Compound; Space group; Case; Theory; Remark; Result
Al₂O₃ glass; -; reaction Al-O + HF → Al-F + H-O of one molecule with one Al-O bond, for one representative 1.79 Å Al–O bond, attacked Al coordinated by 4 O, leaving O by 3 Al, at 125° and 134° to the breaking bond; r²SCAN+rVV10; "this method missed its lab check on reaction energies; a learned potential made the glass; other bonds change too; the search is unsure in glasses with a metal; the molecule falls apart with no barrier; the attacked bond doesn't fully break"; "free energy of reaction (each gas at 1 bar, 25 °C) -0.47 eV; free energy of reaction (each gas at 1 bar, 400 °C) 0.14 eV; free energy of reaction (each gas at 1 bar, 900 °C) 0.93 eV"
bcc Mo(110) / R-3m CaSi2(11-20) junction; -; stack order bottom → top, 10:1 coincidence-lattice match, strained by at most 1.4%, twist angle 1° between consecutive crystals' close-packed rows; r²SCAN; an idealized interface; "net Bader charge per area of the lower Mo 0.6 e/nm²; net Bader charge per area of the upper CaSi2 -0.6 e/nm²"
isolated V⁰–Mn⁰ atom pair; -; lowest potential curve found, separated-atom asymptote set to zero; scalar-relativistic LDA; not checked against measurements; "interaction energy (1.1 Å apart) 20.15 eV; interaction energy (1.2 Å apart) 7.230 eV; interaction energy (1.3 Å apart) 0.170 eV; interaction energy (1.4 Å apart) -3.301 eV; interaction energy (1.5 Å apart) -4.687 eV; interaction energy (1.6 Å apart) -4.925 eV"
polar orthorhombic (Pca21) HfO2 with Ga on 12.5% of the cation sites and Nb on 12.5% of the cation sites; -; stress-free, one quasi-random Hf24Ga4Nb4O64 cell, single domain, axis 1 the long one and 3 along the polarization as counted from fluorite; PBEsol; not checked against measurements; "elastic constant C11 255 GPa; elastic constant C22 352 GPa; elastic constant C33 369 GPa; elastic constant C23 122 GPa; elastic constant C13 71 GPa; elastic constant C12 91 GPa"
Mg and Ta co-doped wurtzite AlN (4.17% and 2.08% of cation sites, respectively); -; fully relaxed, one Al₄₅Mg₂TaN₄₈ SQS, uniform switching through the layered hexagonal (P6_3/mmc) structure; r²SCAN+rVV10; -; "mean travel of the anions relative to the cations 1.170 Å; effective charge of an anion over its travel -2.97 e"
bulk Ge (Fd-3m) containing In_Ge defects at a site fraction of 1.56% (6.8×10²⁰ cm⁻³); -; neutral dopants in a periodic supercell, undoped r2SCAN lattice parameters, without SOC, CBM taken at L; r²SCAN; not checked against measurements; "shift on doping of the lowest level into which the conduction band edge splits 0.028 eV; spectral weight of the lowest level into which the conduction band edge splits 74 %; shift on doping of the second-lowest level into which the conduction band edge splits 0.232 eV; spectral weight of the second-lowest level into which the conduction band edge splits 15 %"
reaction Mo(CH2CCH2)Cp(CO)2* → MoCp(CO)2* + CH2CCH2* on Mo(321); -; -; optB88-vdW//rev-vdW-DF2; this method puts whole depositions too far uphill; reaction energy (each species adsorbed separately) -0.64 eV
bismuth-doped Si₃Ge (P-4m2) containing 2.5×10²⁰ cm⁻³ of substitutional Bi_Si (0.694% of that sublattice); -; ordered alloy, periodic array of neutral dopants, site beside 2 Si and 2 Ge, at the undoped r2SCAN lattice, site symmetry mm2; r²SCAN; "not checked against measurements; another form is close in energy, and other methods may prefer it"; change from spin-orbit coupling in the Fermi level's depth in the band (undoped host with as many electrons in rigid bands) 0.000 eV
NH₂- and NH-containing a-Si₃N₄ in a rearranged atomic configuration; -; one impact of a neutral 25 eV Ar atom, incident along the normal, aimed at a point 0.1 Å from the highest Si atom, on a line that passes 0.60 Å from H 0.7 Å above the top and 0.66 Å from N at the top, slab at 0 K, depths below the host's highest atom, negative above it; r²SCAN molecular dynamics; "the total energy wasn't well conserved; one trajectory, not a mean; a learned potential made the glass"; "gain in potential energy (at 1.2 fs) -0.01 eV; gain in potential energy (at 7.1 fs) 0.08 eV; gain in potential energy (at 13 fs) 1.02 eV; gain in potential energy (at 19 fs) 4.43 eV; gain in potential energy (at 24.1 fs) 7.67 eV; gain in potential energy (at 26.5 fs) 7.65 eV"
aqueous cleavage of the B-O bond of B(OH)2-OPO(OH)2 (a cluster model of borophosphosilicate glass) by HF; -; associative attack at 1 molar etchant, with 3 more water molecules included explicitly; B3LYP-D4/C-PCM; this method missed its lab check; Gibbs energy rise at 25 °C (between the two points that set ωB97M-V's barrier) 36.7 kJ/mol
amorphous Ga-Zn oxide (Ga:Zn = 1:2); -; O atom (bonded to 1 Ga and 3 Zn at 1.84 to 2.10 Å), defect-free, quenched sample 1; LAK on r²SCAN geometries; "such values missed their lab check; a learned potential made the glass"; quadrupole coupling C_Q of ¹⁷O -1.82 MHz
gas-phase reaction VMe4 + NH3 → VMe3(NH2) + CH4; -; -; PBE0-D3(BJ); not checked against measurements; "reaction enthalpy at 298 K -110.4 kJ/mol; reaction entropy at 298 K and 1 bar -3 J/(mol K)"
amorphous InGaZnO4 of low density (5.24 g/cm³); -; "O atom (bonded to 3 Zn; 2.94 Å from the defect) at an O vacancy holding one H (charge -1; as H on metal; the missing O was bonded to 1 In, 1 Ga and 1 Zn; nearest metals Ga at 1.8 Å, Zn at 2.1 Å, In at 2.3 Å, Zn at 2.9 Å and Zn at 3.2 Å)"; LAK on r²SCAN geometries; "such values missed their lab check; a learned potential made the glass; it may ionize in a larger cell; metals trap two of the electrons, and in HSE06 such forms are almost never as stable as charge +1"; quadrupole coupling C_Q of ¹⁷O 3.47 MHz
bare Cu(111); -; N atom (bonded to 2 H, and to 2 Cu of the surface) of intact adsorbed NH2, coverage 1.14 per nm²; RPBE ΔSCF on r²SCAN+rVV10 geometries; not checked against measurements; core-level N 1s binding-energy shift (relative to N bonded to 3 H in gaseous NH3, after adding the adsorbate-free surface's work function) -3.33 eV
amorphous In-Ga-Zn oxide (In:Ga:Zn = 1:3:6); -; "O atom (bonded to 2 Ga and 1 Zn; 2.66 Å from the defect) at an O vacancy (charge 0; the missing O was bonded to 2 Ga and 1 Zn; nearest metals Ga at 1.3 Å, Ga at 1.3 Å, Zn at 3.0 Å, Zn at 3.0 Å and Zn at 3.5 Å)"; r²SCAN; "such values missed their lab check; a learned potential made the glass; includes a lasting rearrangement of the glass"; "quadrupole coupling C_Q of ¹⁷O 5.46 MHz; field-gradient asymmetry η 0.83"
cubic indium arsenide; F-43m, #216; Zr atom occupying an In lattice site, q = +1, without phonon-carrier scattering; PBEsol (partly with r²SCAN force constants) + T-matrix and Boltzmann transport; "the same calculation in r2SCAN missed its lab check on dopants that give free carriers; the defect's scattering is probably a little low; the host's gap nearly or wholly closes in this functional"; "threshold defect concentration (lowering the lattice thermal conductivity at 300 K by 10%) 1e+19 cm⁻³; threshold defect concentration (lowering the lattice thermal conductivity at 300 K by 50%) 1.7e+20 cm⁻³"
WC; P-6m2; free-standing 1.33 nm diameter [0001] nanowire, 38 atoms per repeat, as W19C19; r²SCAN; "partly reconstructed from the ideal cut; magnetic here, unlike the bulk, perhaps spuriously; functionals differ widely on its moments"; density of states at the Fermi level 0.367 states/(eV atom)
4H-silicon carbide; -; Si vacancy, 4H polytype, charge -3, spin 1/2, on the quasi-cubic site of Si, about Cs symmetry, nucleus: C with 3 Si at 1.78 to 1.79 Å, 3.39 Å from the atom with the most spin; r²SCAN on HSE06 geometries; "rough, as it's sensitive to the k-mesh; in a test radical the isotropic part was over 25% off the all-electron value"; "isotropic ¹³C hyperfine coupling a 3.31 MHz; axial ¹³C hyperfine coupling b (A∥ = a + 2b) 1.70 MHz"
elementary step *CH₃O → *CH₃ + *O on the Ni/Si-terminated (010) facet of NiSi in the cell setting with b < a < c; -; -; harmonic transition-state theory on r²SCAN+rVV10//rev-vdW-DF2; the same calculation in rev-vdW-DF2 missed its lab check on barriers; "log10 of the forward rate constant in s⁻¹ (200 °C) 0.2; log10 of the forward rate constant in s⁻¹ (300 °C) 2.6; log10 of the forward rate constant in s⁻¹ (400 °C) 4.3; log10 of the backward rate constant in s⁻¹ (300 °C, per site at unit coverages) -9.7"
N on O's site in amorphous In2O3; -; at an O site originally bonded to In at 2.09 Å, In at 2.14 Å, In at 2.21 Å, In at 2.27 Å; HISS; "a learned potential made the glass; not checked against measurements, and a related check on crystals missed; one site in one model"; "reaction energy of filling the O vacancy (negative if favourable) (from ½N2, charge 0 when empty and -1 when filled, Fermi level at the conduction band minimum) 0.54 eV; reaction energy of filling the O vacancy (negative if favourable) (from ½N2, charge +2 when empty and -1 when filled, Fermi level at the conduction band minimum) 0.52 eV"
Ta₃Be₂; P4/mbm, #127; structure optimized with r2SCAN; PBEsol + Boltzmann transport with a constant mean free path; the same calculation in r2SCAN missed its lab check; "apparent carrier density from the size of the mean Hall coefficient at 295 K 3.70 ×10²² cm⁻³; Hall mobility at 295 K per nm of mean free path 1.79 cm²/(V s)"
IrSi (iridium monosilicide); Pnma, #62; unsupported Ø 0.74 nm nanowire with [010] axial orientation, made, 10-atom Ir₅Si₅ repeat unit, axial transport at 300 K; RPBE on rescaled r²SCAN geometries; "not checked against measurements; functionals differ widely on its moments; its moments gain little, and may vanish with more k-points"; "ballistic conductance 3.92 G₀; ballistic conductance per cross-sectional area 0.684 ×10¹⁵ S/m²; ratio to the bulk's ballistic conductance per area 1.01; ratio to the bulk's conductivity (at the same constant relaxation time) 0.637"
the gas-phase dissociative ionization e⁻ + Si(SiCl3)Cl → Si(SiCl3)⁺ (rearranged) + Cl + 2 e⁻; -; -; ωB97M-V//ωB97X-D3(BJ); not checked against measurements; thermochemical threshold energy at 0 K 11.51 eV
HfCl₄ adsorbed on hydroxylated monoclinic HfO₂(-111), with 2.3 terminal OH, 2.3 bridging OH and 2.3 H₂O per nm²; -; adsorbed as the whole molecule, 0.76 per square nanometre; r²SCAN+rVV10; a bond of the surface opens; "deformation energy of the surface 2.06 eV; deformation energy of the adsorbate 2.08 eV; interaction energy of the deformed adsorbate and surface -6.99 eV; nonlocal dispersion term of the adsorption energy -0.66 eV; zero-point energy change on adsorption 0.03 eV; highest harmonic wavenumber of the adsorbate 340 cm-1"
gas-phase reaction Ru(EtCp)(dmpd) + Si(NH2)4 → Ru(NHSi(NH2)3)(EtCp) + Hdmpd; -; "second reactant: a molecular model of an amino group; surface modeled: silicon nitride; Hdmpd: 2,4-dimethyl-1,3-pentadiene, dmpd: 2,4-dimethylpentadienyl"; ωB97X-D3(BJ); the new group bends back onto the metal, which a surface may not allow; "reaction entropy at 298 K and 1 bar 58.5 J/(mol K); zero-point contribution to the reaction enthalpy -4.1 kJ/mol"
amorphous SiO₂ with 4.1 OH per 100 Å² of surface; -; "MoO2Br2 adsorbed on a full inhibitor layer of bis(dimethylamino)dimethylsilane (bound by SiMe2(NMe2)2 + H* → SiC4H12N* + C2H7N; 2.1 per nm²), less one molecule per cell,, 1.45 nm² supercell, gas pressure 10 Pa"; transition-state theory on rev-vdW-DF2//r²SCAN+rVV10; "not checked against measurements; one patch of a glass that a learned potential made; the reference layer relaxed to a lower form; the slab has a lower form; with estimated vibrations"; log10 of the equilibrium fractional coverage by the intact molecule, ignoring reactions (400 °C) -9.2
one Y atom on a free-standing graphene membrane with a H-terminated nanopore made by removing one six-membered ring, with 6 rim atoms bearing one H each; -; -; rev-vdW-DF2 on r²SCAN+rVV10 geometries; not checked against measurements; barrier to pass through the sheet from where it lands 1.14 eV
CH₂NH₂* dissociation to CHNH₂* + H* on Ni-terminated δ-Ni₂Si(100) (cell axes ordered b < a < c); -; -; rev-vdW-DF2; -; "C-H distance in the transition state (breaking bond) 1.75 Å; magnitude of the transition state's imaginary frequency (rigid slab) 584 cm-1; net Bader charge on the adsorbate in the transition state -0.12 e; zero-point correction to the forward barrier -0.16 eV"
wurtzite ZnO; P63mc; Cu on Zn's site next to In on Zn's site, charge 0, atom: O with 2 Zn at 1.96 Å, 1 In at 2.03 Å and 1 Cu at 2.24 Å, 2.0 Å from the defect; HSE06 ΔSCF on r²SCAN geometries; such values missed their lab check; core-level O 1s binding-energy shift (relative to the perfect crystal) -0.20 eV
aqueous cleavage of the Si-Ge bond of Si(OSiH3)2(GeH3)-GeH3 (a cluster model of SiGe under its native oxide) by F⁻; -; associative attack at 1 molar etchant, with 3 more water molecules included explicitly; ωB97M-V/SMD//B3LYP-D4; "this method missed its lab check; rough, as its top isn't a saddle; ωB97M-V's barriers for Ge and SiGe are far above those from measured etch rates"; "gas-phase electronic part of the Gibbs energy barrier at 25 °C -32.6 kJ/mol; continuum solvation part of the Gibbs energy barrier at 25 °C 1.7 kJ/mol; zero-point part of the Gibbs energy barrier at 25 °C 12.8 kJ/mol; thermal enthalpy part of the Gibbs energy barrier at 25 °C -1.5 kJ/mol; entropic (-TΔS) part of the Gibbs energy barrier at 25 °C 62.3 kJ/mol"
Ti(N(CH3)2)Cl adsorbed on N/Ti-terminated TiN(100); -; -; r²SCAN+rVV10//rev-vdW-DF2; the same calculation in rev-vdW-DF2 missed its lab check; formation energy (against Ti(s), CH4(g), NH3(g), HCl(g) and H2(g)) -1.18 eV
ring-opening step C6(ring, ad) → C6(chain, ad) on the Al-terminated Al₃Ti(110) slab; -; chain-C6: a chain of bare carbon atoms, ring-C6: a ring of bare carbon atoms; harmonic transition-state theory on rev-vdW-DF2; "this method missed its lab check on barriers; the surface itself rearranges"; "log10 of the forward rate constant in s⁻¹ (200 °C) 4.1; log10 of the forward rate constant in s⁻¹ (300 °C) 5.8; log10 of the forward rate constant in s⁻¹ (400 °C) 7.0; log10 of the backward rate constant in s⁻¹ (300 °C) 0.3"